Simulation summary

| Compound | Space group | Method | Bulk modulus B [GPa] |
|---|---|---|---|
| Sr₇Mg₂Sb₂Te₆ | #164 | r²SCAN+rVV10 | 38 |
| BaNbCN | #129 | r2SCAN | 113 |